Simulation summary

## TaBr dissociation (TaBr* → Ta* + Br*) on TaSi₂(101̄2), Si terminated, at an Si precoverage of 15.7 per nm², periodic surface cell of 1.53 square nanometres
rev-vdW-DF2 results
remark: the layer has a lower arrangement that the search missed; the barrier may be too high, as the path starts above the reactants' lowest state; the surface itself rearranges; the layer rearranges into a lower form than its reference; the layer is metastable
Ta-Br distance in the transition state (breaking bond): 3.68 Å
magnitude of the transition state's imaginary frequency (rigid slab): 23 cm-1
net Bader charge on the adsorbate in the transition state: 0.19 e
zero-point correction to the forward barrier: 0.00 eV